{"formula": "amorphous indium gallium zinc oxide with an atomic ratio of In:Ga:Zn = 3:2:1", "case": "O atom (neighbours Ga at 1.82 Å (which has 4 O), Zn at 1.97 Å (4 O), In at 2.07 Å (5 O)), undefected host, quenched structure no. 2, broadening width 1 eV, energies corrected to reproduce the experimental peak in ZnO", "xc": "r2SCAN with half a core hole", "remark": "not checked against measurements; a learned potential made the glass", "peak cross-section of the O K-edge absorption (1st of 3 peaks) [Mb]": 1.13, "peak cross-section of the O K-edge absorption (2nd of 3 peaks) [Mb]": 1.13, "peak cross-section of the O K-edge absorption (3rd of 3 peaks) [Mb]": 0.47}
{"formula": "amorphous In-Zn oxide (In:Zn = 1:2)", "case": "O atom (neighbours Zn at 1.93 Å (which has 4 O), Zn at 1.96 Å (4 O), In at 2.22 Å (6 O), In at 2.32 Å (5 O)), defect-free, quenched sample 1, 1 eV broadening, energy scale calibrated to ZnO's measured peak", "xc": "LAK with a full core hole on r2SCAN geometries", "remark": "not checked against measurements; a learned potential made the glass", "peak cross-section of the O K-edge absorption (1st of 4 peaks) [Mb]": 1.05, "peak cross-section of the O K-edge absorption (2nd of 4 peaks) [Mb]": 0.76, "peak cross-section of the O K-edge absorption (3rd of 4 peaks) [Mb]": 0.59, "peak cross-section of the O K-edge absorption (4th of 4 peaks) [Mb]": 0.40}
{"formula": "underdense amorphous InGaZnO4 of density 5.53 g/cm³", "case": "O atom (neighbours Ga at 1.83 Å (which has 5 O), In at 2.12 Å (6 O), In at 2.13 Å (5 O)), undefected host, quenched structure no. 6, broadening width 1 eV, energies corrected to reproduce the experimental peak in ZnO", "xc": "LAK with a full core hole on r2SCAN geometries", "remark": "not checked against measurements; a learned potential made the glass", "peak cross-section of the O K-edge absorption (1st of 2 peaks) [Mb]": 1.04, "peak cross-section of the O K-edge absorption (2nd of 2 peaks) [Mb]": 0.70}
{"formula": "amorphous indium-zinc oxide (5:1 In:Zn)", "case": "O atom (of a hydroxyl; neighbours In at 2.24 Å (which has 6 O), In at 2.37 Å (6 O), In at 2.46 Å (6 O); H at 0.971 Å; 0.97 Å from the defect) at interstitial H (charge +1; as a hydroxyl; nearest metals In at 2.7 Å, Zn at 2.7 Å, In at 2.8 Å, In at 2.9 Å and In at 3.2 Å), 1 eV smearing, energy calibration from the experimental ZnO peak position", "xc": "LAK with a full core hole on r2SCAN geometries", "remark": "not checked against measurements; a learned potential made the glass; includes a lasting rearrangement of the glass", "peak cross-section of the O K-edge absorption (1st of 2 peaks) [Mb]": 1.52, "peak cross-section of the O K-edge absorption (2nd of 2 peaks) [Mb]": 0.85}
{"formula": "amorphous gallium-zinc oxide (2:1 Ga:Zn)", "case": "O atom (neighbours Ga at 1.85 Å (which has 4 O), Ga at 1.87 Å (4 O), Ga at 1.92 Å (4 O); 3.99 Å from the defect) at an O vacancy (charge +2; the missing O was bonded to 2 Ga and 1 Zn; nearest metals Ga at 2.1 Å, Zn at 2.1 Å, Ga at 2.5 Å, Zn at 2.8 Å and Ga at 3.1 Å), 1 eV smearing, energy calibration from the experimental ZnO peak position", "xc": "r2SCAN with half a core hole", "remark": "not checked against measurements; a learned potential made the glass; includes a lasting rearrangement of the glass", "peak cross-section of the O K-edge absorption (1st of 2 peaks) [Mb]": 1.41, "peak cross-section of the O K-edge absorption (2nd of 2 peaks) [Mb]": 0.66}
{"formula": "amorphous indium-gallium oxide (1:1 In:Ga)", "case": "mean spectrum of 8 random O atoms, undefected host, quenched structure no. 7, broadening width 1 eV, energies corrected to reproduce the experimental peak in ZnO", "xc": "r2SCAN with half a core hole", "remark": "not checked against measurements; a learned potential made the glass", "peak cross-section of the O K-edge absorption (1st of 2 peaks) [Mb]": 0.98, "peak cross-section of the O K-edge absorption (2nd of 2 peaks) [Mb]": 0.91}
{"formula": "amorphous indium gallium zinc oxide with an atomic ratio of In:Ga:Zn = 2:1:3", "case": "O atom (neighbours Zn at 1.89 Å (which has 3 O), Ga at 1.90 Å (5 O), In at 2.12 Å (6 O)), undefected host, quenched structure no. 7, broadening width 1 eV, energies corrected to reproduce the experimental peak in ZnO", "xc": "r2SCAN with half a core hole", "remark": "not checked against measurements; a learned potential made the glass", "peak cross-section of the O K-edge absorption (1st of 5 peaks) [Mb]": 1.20, "peak cross-section of the O K-edge absorption (2nd of 5 peaks) [Mb]": 0.67, "peak cross-section of the O K-edge absorption (3rd of 5 peaks) [Mb]": 0.93, "peak cross-section of the O K-edge absorption (4th of 5 peaks) [Mb]": 0.77, "peak cross-section of the O K-edge absorption (5th of 5 peaks) [Mb]": 0.42}
{"formula": "amorphous indium-gallium oxide (2:1 In:Ga)", "case": "mean spectrum of 8 random O atoms, undefected host, quenched structure no. 7, broadening width 1 eV, energies corrected to reproduce the experimental peak in ZnO", "xc": "r2SCAN with a full core hole", "remark": "not checked against measurements; a learned potential made the glass", "peak cross-section of the O K-edge absorption (1st of 2 peaks) [Mb]": 1.01, "peak cross-section of the O K-edge absorption (2nd of 2 peaks) [Mb]": 0.72}
{"formula": "amorphous gallium-zinc oxide (1:5 Ga:Zn)", "case": "O atom (neighbours Ga at 1.82 Å (which has 4 O), Zn at 1.96 Å (4 O), Zn at 1.97 Å (4 O)), undefected host, quenched structure no. 4, broadening width 1 eV, energies corrected to reproduce the experimental peak in ZnO", "xc": "r2SCAN with a full core hole", "remark": "not checked against measurements; a learned potential made the glass", "peak cross-section of the O K-edge absorption (1st of 2 peaks) [Mb]": 1.20, "peak cross-section of the O K-edge absorption (2nd of 2 peaks) [Mb]": 0.44}
{"formula": "amorphous indium-zinc oxide (2:1 In:Zn)", "case": "O atom (neighbours Zn at 1.90 Å (which has 4 O), In at 2.05 Å (5 O), In at 2.13 Å (5 O), Zn at 2.46 Å (5 O)), undefected host, quenched structure no. 8, broadening width 1 eV, energies corrected to reproduce the experimental peak in ZnO", "xc": "r2SCAN with half a core hole", "remark": "not checked against measurements; a learned potential made the glass", "peak cross-section of the O K-edge absorption (1st of 2 peaks) [Mb]": 0.91, "peak cross-section of the O K-edge absorption (2nd of 2 peaks) [Mb]": 0.95}
{"formula": "amorphous indium gallium zinc oxide with an atomic ratio of In:Ga:Zn = 1:3:2", "case": "O atom (neighbours Ga at 1.84 Å (which has 4 O), Ga at 1.88 Å (4 O), Ga at 1.98 Å (5 O), In at 2.53 Å (6 O); 2.4 Å from the defect) at an O vacancy (charge +2; the missing O was bonded to 1 In, 2 Ga and 1 Zn; nearest metals In at 2.1 Å, Zn at 2.3 Å, Ga at 2.4 Å, Ga at 2.4 Å and In at 2.8 Å), 1 eV smearing, energy calibration from the experimental ZnO peak position", "xc": "r2SCAN with a full core hole", "remark": "not checked against measurements; a learned potential made the glass", "peak cross-section of the O K-edge absorption (1st of 3 peaks) [Mb]": 1.39, "peak cross-section of the O K-edge absorption (2nd of 3 peaks) [Mb]": 1.02, "peak cross-section of the O K-edge absorption (3rd of 3 peaks) [Mb]": 0.67}
{"formula": "amorphous In-Ga oxide (In:Ga = 1:2)", "case": "O atom (neighbours Ga at 1.83 Å (which has 4 O), Ga at 1.93 Å (5 O), In at 2.11 Å (5 O)), defect-free, quenched sample 7, 1 eV broadening, energy scale calibrated to ZnO's measured peak", "xc": "r2SCAN with half a core hole", "remark": "not checked against measurements; a learned potential made the glass", "peak cross-section of the O K-edge absorption (1st of 4 peaks) [Mb]": 1.07, "peak cross-section of the O K-edge absorption (2nd of 4 peaks) [Mb]": 0.87, "peak cross-section of the O K-edge absorption (3rd of 4 peaks) [Mb]": 1.00, "peak cross-section of the O K-edge absorption (4th of 4 peaks) [Mb]": 0.56}
{"formula": "amorphous indium gallium zinc oxide with an atomic ratio of In:Ga:Zn = 4:1:1", "case": "O atom (neighbours In at 2.03 Å (which has 4 O), Zn at 2.07 Å (5 O), In at 2.08 Å (5 O); 2.81 Å from the defect) at an O vacancy (charge 0; the missing O was bonded to 4 In; nearest metals In at 2.0 Å, In at 2.1 Å, In at 2.5 Å, In at 2.7 Å and Ga at 3.4 Å), 1 eV smearing, energy calibration from the experimental ZnO peak position", "xc": "r2SCAN with half a core hole", "remark": "not checked against measurements; a learned potential made the glass", "peak cross-section of the O K-edge absorption (1st of 3 peaks) [Mb]": 1.00, "peak cross-section of the O K-edge absorption (2nd of 3 peaks) [Mb]": 0.73, "peak cross-section of the O K-edge absorption (3rd of 3 peaks) [Mb]": 0.53}
{"formula": "amorphous indium gallium zinc oxide with an atomic ratio of In:Ga:Zn = 1:4:1", "case": "O atom (neighbours Ga at 1.84 Å (which has 4 O), Ga at 1.87 Å (4 O), Ga at 2.13 Å (6 O)), undefected host, quenched structure no. 8, broadening width 1 eV, energies corrected to reproduce the experimental peak in ZnO", "xc": "LAK with a full core hole on r2SCAN geometries", "remark": "not checked against measurements; a learned potential made the glass", "peak cross-section of the O K-edge absorption (1st of 4 peaks) [Mb]": 1.15, "peak cross-section of the O K-edge absorption (2nd of 4 peaks) [Mb]": 0.79, "peak cross-section of the O K-edge absorption (3rd of 4 peaks) [Mb]": 0.68, "peak cross-section of the O K-edge absorption (4th of 4 peaks) [Mb]": 0.38}
{"formula": "Ga2O3 (amorphous)", "case": "O atom (neighbours Ga at 1.83 Å (which has 4 O), Ga at 1.85 Å (5 O), Ga at 1.89 Å (5 O)), undefected host, quenched structure no. 7, broadening width 1 eV, energies corrected to reproduce the experimental peak in ZnO", "xc": "r2SCAN with a full core hole", "remark": "not checked against measurements; a learned potential made the glass", "peak cross-section of the O K-edge absorption (1st of 3 peaks) [Mb]": 1.03, "peak cross-section of the O K-edge absorption (2nd of 3 peaks) [Mb]": 0.92, "peak cross-section of the O K-edge absorption (3rd of 3 peaks) [Mb]": 0.53}
{"formula": "amorphous In-Ga-Zn oxide (In:Ga:Zn = 1:1:2)", "case": "O atom (neighbours Zn at 1.87 Å (which has 3 O), Zn at 1.96 Å (4 O), Zn at 1.97 Å (5 O), In at 2.26 Å (5 O); 2.96 Å from the defect) at an O vacancy (charge +2; the missing O was bonded to 1 Ga and 2 Zn; nearest metals Zn at 2.4 Å, Zn at 2.5 Å, Ga at 3.0 Å, Zn at 3.1 Å and Ga at 3.3 Å), 1 eV broadening, energy scale calibrated to ZnO's measured peak", "xc": "r2SCAN with half a core hole", "remark": "not checked against measurements; a learned potential made the glass", "peak cross-section of the O K-edge absorption (1st of 4 peaks) [Mb]": 1.04, "peak cross-section of the O K-edge absorption (2nd of 4 peaks) [Mb]": 0.60, "peak cross-section of the O K-edge absorption (3rd of 4 peaks) [Mb]": 0.72, "peak cross-section of the O K-edge absorption (4th of 4 peaks) [Mb]": 0.52}